DFT results

diffusion of the interstitial C along the coincidence interface of tetragonal MoSi2(110) with Ti-terminated TiN(111) (matched at 4:9 surface cells, rotated by 0.1°, TiN strained by 0.9% and 0.6%) was studied in PBEsol (remark: the same calculation in r2SCAN missed its lab check; an idealized interface), where its defect segregation energy, E_seg, from the MoSi₂ bulk to the boundary (negative for attraction) equals -3.47 eV.

Within RPBE, diffusion of the pair of substitutional W and a vacancy on Si sites along the (112)[1-10] symmetric tilt grain boundary in C11b MoSi2 (remark: not checked against measurements; the defect's lowest form includes an antisite, and might come apart) is found to have a defect segregation energy, E_seg, from the MoSi₂ bulk to the boundary (negative for attraction) of -2.43 eV.

diffusion of the interstitial N along the coincidence interface of tetragonal MoSi2(110) with β-Si3N4(0001) (matched at 3:1 surface cells, rotated by 29.9°, Si3N4 strained by 3.1% and 2.8%) was studied in PBEsol (remark: the same calculation in r2SCAN missed its lab check; an idealized interface), where its defect segregation energy, E_seg, from the MoSi₂ bulk to the boundary (negative for attraction) equals -3.92 eV.